| formula | symmetry | theory | result |
|---|---|---|---|
| C12H30I4N2 | C2/m | r2SCAN+rVV10 | electron density-of-states effective mass 7.7 mₑ; conduction-band effective DOS at 300 K 5.4e+20 per cm³; energy separation to the next conduction band 2.53 eV; hole effective mass 11 mₑ; valence band DOS mass 9.6 mₑ; VB effective density of states at 300 K 7.5e+20 per cm³ |
| sodium lead scandium chloride (NaPb₂ScCl₈) | P2/m, no. 10 | r2SCAN+rVV10 | electron density-of-states effective mass 2.4 mₑ; conduction-band effective DOS at 300 K 9.3e+19 per cm³; energy separation to the next conduction band 0.12 eV; hole effective mass 1.4 mₑ; valence band DOS mass 1.9 mₑ; VB effective density of states at 300 K 6.7e+19 per cm³ |
| sodium uranium ruthenium nitride (Na₄U₃RuN₈) | R3̄m, no. 166 | r2SCAN | electron density-of-states effective mass 2.1 mₑ; conduction-band effective DOS at 300 K 7.7e+19 per cm³; energy separation to the next conduction band 0.27 eV; hole effective mass 1.4 mₑ; valence band DOS mass 1.2 mₑ; VB effective density of states at 300 K 3.5e+19 per cm³ |
| CoSi(BO3)2 | R-3 | r2SCAN+U | electron density-of-states effective mass 23 mₑ; conduction-band effective DOS at 300 K 2.7e+21 per cm³; energy offset of the next same-spin conduction band 1.03 eV; energy separation to the opposite-spin conduction band minimum 2.26 eV; hole effective mass 8.2 mₑ; valence band DOS mass 13 mₑ |
| BaNiB₂O₅ | P1, no. 1 | r2SCAN+U | electron density-of-states effective mass 15 mₑ; conduction-band effective DOS at 300 K 1.5e+21 per cm³; energy offset of the next same-spin conduction band 0.46 eV; hole effective mass 6.6 mₑ; valence band DOS mass 8.2 mₑ; VB effective density of states at 300 K 5.9e+20 per cm³ |
| rubidium magnesium plutonium chloride (Rb₃Mg₂PuCl₉) | P3̄m1, no. 164 | r2SCAN+rVV10 | electron density-of-states effective mass 0.24 mₑ; conduction-band effective DOS at 300 K 2.9e+18 per cm³; energy offset of the next same-spin conduction band 0.32 eV; energy separation to the opposite-spin conduction band minimum 0.17 eV; hole effective mass 44 mₑ; valence band DOS mass 11 mₑ |
| Sr₂(SO₃)(SO₄) | Cm, no. 8 | r2SCAN | electron density-of-states effective mass 3.9 mₑ; conduction-band effective DOS at 300 K 2e+20 per cm³; energy separation to the next conduction band 0.38 eV; hole effective mass 15 mₑ; valence band DOS mass 16 mₑ; VB effective density of states at 300 K 1.6e+21 per cm³ |
| RaRuCl6 | C2/c | r2SCAN+rVV10 | electron density-of-states effective mass 19 mₑ; conduction-band effective DOS at 300 K 2.1e+21 per cm³; energy offset of the next same-spin conduction band 0.00 eV; hole effective mass 4.9 mₑ; valence band DOS mass 5.9 mₑ; VB effective density of states at 300 K 3.6e+20 per cm³ |